Calculated properties

Compound; Space group; Functional; Largest spin moment on one atom [μB]; observed
nickel germanate (Ni2GeO4); Fd-3m, no. 227; LAK; 1.668; ordered moment = 2.2 μB (cubic, for Ni, 4.2 K)